Calculated properties

clean Co(0001) surface, band of the C-C stretch of CH bonded to two C (the 2nd highest in wavenumber of 4 such; one mode per cell) at the reacting site after the step aniline → NHPh* + H* (aniline dissociates at a bond to H), 0.8 nm² supercell by rev-vdW-DF2 (remark: such values missed their lab check in r2SCAN+rVV10; the product may have lower forms) → harm. freq. 1331 cm⁻¹
low-cristobalite SiO2(101) (single-silanol coverage: 4.9 nm⁻²), band of the bend of OH bonded to Si (mixed with the Si-O stretch of OH bonded to Si; motion of the slab's own bonds; 4 modes per cell) at the reacting site before the step O-H* + MoOCl4 → O-MoOCl3* + HCl, 1.6 nm² supercell by rev-vdW-DF2 (remark: such values missed their lab check in r2SCAN+rVV10) → intensity-weighted mean harmonic frequency 977 cm⁻¹
clean Ru(0001) surface, band of the wag of H bonded to Ru and Si (the higher in wavenumber of 2 such; one mode per cell) at the reacting site before the step Cl* + SiH3* → SiH3Cl (earlier: SiH3Cl dissociates at its bond to Cl), 1.0 nm² supercell by rev-vdW-DF2 (remark: such values missed their lab check in r2SCAN+rVV10) → harm. freq. 427 cm⁻¹
β-Si3N4(10-10) (NH2: 4.5 nm⁻², NH: 4.5 nm⁻²), band of the symmetric N-H stretch of hydrogen-bonded NH2 bonded to Si (one mode per cell) at the reacting site after the step N-H* + SiMe3(NMe2) → N-SiMe3* + HNMe2, 1.3 nm² supercell by r2SCAN+rVV10 (remark: such values missed their lab check in r2SCAN+rVV10; the product may have lower forms) → harm. freq. 3431 cm⁻¹, harmonic wavenumber with deuterium substituted for hydrogen 2486 cm⁻¹
hexagonal La2O3 (P-3m1), Hf–Al defect pair (HfLa–AlLa), charge -1, C1 symmetry, local vibrational mode: the highest of 4 found about its light atoms, mainly a stretch of O-Al by HSE06 at r2SCAN's lattice (remark: its lab check passed, but had no case like this) → harm. freq. 731 cm⁻¹
(0001)-oriented α-Al2O3 with a hydroxylated surface (15.3 bridging OH sites/nm²), band of the O-H stretch of hydrogen-bonded OH bonded to Hf (one mode per cell) at the reacting site after the step O-H* + O-Hf(OH)3* → (O)2Hf(OH)2* + H2O (earlier: HfCl4 binds at O-H and loses Cl as HCl, then H2O replaces the grafted group's Cl with OH, releasing HCl (three times)), 1.4 nm² supercell by r2SCAN+rVV10 (remark: such values missed their lab check in r2SCAN+rVV10; the product may have lower forms) → harm. freq. 3734 cm⁻¹, harmonic wavenumber with deuterium substituted for hydrogen 2718 cm⁻¹
p(2×2) asymmetric-dimer phase of bare Ge(100), band of the Mo-Ge stretch of Ge bonded to three Ge and Mo (mixed with the motion of the slab's own bonds; one mode per cell) at the reacting site after the step MoO2Cl* → MoO2* + Cl* (earlier: MoO2Cl2 dissociates at its bond to Cl), 1.3 nm² supercell by r2SCAN+rVV10 (remark: the product may have lower forms) → harm. freq. 320 cm⁻¹
Si(100)-(2×1), with one NH2 and one H on each dimer, and every NH2 on the same side of the row, band of the rock of CH3 bonded to N (mixed with the rock of CH3 bonded to C; rock of CH2 bonded to C and N; the higher in wavenumber of 2 such; 3 modes per cell) at the reacting site after the step N-H* + Hf(NEtMe)4 → N-Hf(NEtMe)3* + HNEtMe, 1.2 nm² cell by DFT (PBEsol) (remark: the product may have lower forms) → intensity-weighted mean harmonic frequency 1176 cm⁻¹
GaN, F–Be defect pair (FN–BeGa), charge -1, C1 but nearly Cs symmetry, local vibrational mode: the 3rd highest of 4, in a phonon gap by HSE06 at r2SCAN's lattice (remark: its lab check passed, but had no case like this) → harm. freq. 466 cm⁻¹
GaAs, Si–Se defect pair (SiAs–SeAs), charge 0, Cs symmetry, local vibrational mode: the 3rd highest of 3, mainly a stretch of Ga-Si by RPBE at r2SCAN's lattice → harmonic wavenumber for a supercell of 64 lattice sites with single-k-point sampling 381 cm⁻¹
clean Mo(110) surface, band of the C-C stretch of CH3 bonded to C (mixed with the symmetric N-C stretch of CH bonded to two C and N; the 3rd highest in wavenumber of 3 such; one mode per cell) at the reacting site after the step SiH3(NiPr2) → SiH3* + NiPr2*, 1.1 nm² supercell by rev-vdW-DF2 (remark: such values missed their lab check in r2SCAN+rVV10; the product may have lower forms) → harm. freq. 739 cm⁻¹
bare Al(111), band of the C-C stretch of CH bonded to two C (the 2nd highest in wavenumber of 4 such; 2 modes per cell) at the reacting site after the step RuCp2 → Ru(C5H5)* + C5H5*, 1.1 nm² cell by r2SCAN+rVV10 (remark: such values missed their lab check in r2SCAN+rVV10; the product may have lower forms) → intensity-weighted mean harmonic frequency 1370 cm⁻¹, harmonic wavenumber with deuterium substituted for hydrogen 1326 cm⁻¹
clean Ir(111) surface, band of the C-H stretch of CH bonded to two C and Ru (the lower in wavenumber of 2 such; one mode per cell) at the reacting site after the step Ru(EtCp)2 → C14H17Ru* + H* (Ru(EtCp)2 dissociates at a C-H bond of an ethyl's CH3), 1.0 nm² supercell by DFT (PBEsol) (remark: such values missed their lab check in r2SCAN+rVV10; the product may have lower forms) → harm. freq. 3057 cm⁻¹
4H-SiC (P63mc), N–As defect pair (N_{i}–As_{Si}), 4H polytype, charge 0, C1 symmetry, local vibrational mode: the 2nd highest of 2 by DFT (r2SCAN) (remark: may lie within the host's longitudinal optical band) → harm. freq. 980 cm⁻¹, harmonic vibrational frequency with the defect's ¹⁴N replaced by ¹⁵N 972 cm⁻¹
monoclinic ZrO2 (P21/c), Ge on Zr's site next to interstitial O, charge +2, at a 3-fold site of O, C1 symmetry, local vibrational mode: the highest of 2, mainly a stretch of O-O by DFT (r2SCAN) (remark: its lab check passed, but had no case like this) → harm. freq. 885 cm⁻¹, harmonic wavenumber ν̃ of the doubly ¹⁸O-labelled defect (both ¹⁶O replaced) 861 cm⁻¹, harmonic vibrational frequency with one ¹⁶O atom 1.47 Å from the defect's O replaced by ¹⁸O 859 cm⁻¹
amorphous InGaZnO4 with 6.9 OH per nm², band of the bend of OH bonded to Al (one mode per cell) at the reacting site after the step O-AlMe(OiPr)* + H2O → O-Al(OH)(OiPr)* + CH4 (earlier: AlMe2(OiPr) monomer binds at O-H and loses Me as CH4), 1.2 nm² cell by r2SCAN+rVV10 (remark: such values missed their lab check in r2SCAN+rVV10; one small patch, and a learned potential made the glass; the product may have lower forms) → harm. freq. 644 cm⁻¹, harmonic wavenumber with deuterium substituted for hydrogen 511 cm⁻¹
AlAs, H–vacancy defect pair (H_{i}–V_{As}), charge -1, Cs symmetry, local vibrational mode: the highest of 5, mainly a stretch of Al-H by HSE06 at r2SCAN's lattice (remark: rough, as the stretch pulls hard on its neighbours) → harmonic wavenumber for a supercell of 64 lattice sites with single-k-point sampling 1711 cm⁻¹
saturated AlN(10-10) with one Al–NH2 bond per topmost Al and one N–H bond per topmost N, band of the Hf-N stretch of NH bonded to Al and Hf (one mode per cell) at the reacting site after the step N-H* + N-Hf(NH2)3* → (N)2Hf(NH2)2* + NH3 (earlier: HfCl4 binds at N-H and loses Cl as HCl, then NH3 replaces the grafted group's Cl with NH2, releasing HCl (three times)), 0.9 nm² supercell by DFT (PBEsol) (remark: the product may have lower forms; less sure, as it couples to atoms that were held) → harm. freq. 559 cm⁻¹
α-quartz GeO2 (P3121), N on O's site next to P on Ge's site, charge 0, C1 symmetry, local vibrational mode: the 3rd highest of 7, shared by the defect's P and N, in a phonon gap by DFT (r2SCAN) (remark: its lab check passed, but had no case like this) → harm. freq. 731 cm⁻¹, harmonic vibrational frequency with the defect's ¹⁴N replaced by ¹⁵N 723 cm⁻¹
tetragonal SnO, H–N defect pair (H_{i}–N_{O}), charge 0, C1 but nearly Cs symmetry, local vibrational mode: the highest of 4, mainly a stretch of N-H by HSE06 at r2SCAN's lattice → harm. freq. 3367 cm⁻¹
amorphous HfO2 with 6.7 OH per nm², band of the symmetric Hf-O stretch of OH bonded to two Hf (mixed with the Hf-O stretch of OH bonded to Hf; one mode per cell), 1.2 nm² cell by r2SCAN+rVV10 (remark: such values missed their lab check in r2SCAN+rVV10; one small patch, and a learned potential made the glass; less sure, as it couples to atoms that were held) → harm. freq. 522 cm⁻¹, harmonic wavenumber with deuterium substituted for hydrogen 483 cm⁻¹
molybdenite (MoS2) (P63/mmc), Ti–O defect pair (TiMo–OS), 2H polytype, at the measured lattice, charge -1, Cs symmetry, local vibrational mode: the 3rd highest of 3, mostly of atoms other than the defect's O, in a phonon gap by RPBE (remark: its lab check passed, but had no case like this) → harm. freq. 258 cm⁻¹
cubic BAs (F-43m), H–Si defect pair (H_{i}–Si_{As}), charge 0, Cs symmetry, local vibrational mode: the 3rd highest of 9 by DFT (r2SCAN) → harm. freq. 800 cm⁻¹, harmonic wavenumber for a supercell of 64 lattice sites with single-k-point sampling 793 cm⁻¹, ω_harm (defect ²⁸Si → ³⁰Si) 795 cm⁻¹
GaSb, H–vacancy defect pair (H_{i}–V_{Sb}), charge 0, Cs symmetry, local vibrational mode: the 2nd highest of 3, a bend or wag of H across its bond to Ga by DFT (r2SCAN) → harm. freq. 482 cm⁻¹, harmonic wavenumber for a supercell of 64 lattice sites with single-k-point sampling 469 cm⁻¹, harmonic frequency with the defect's H replaced by D 345 cm⁻¹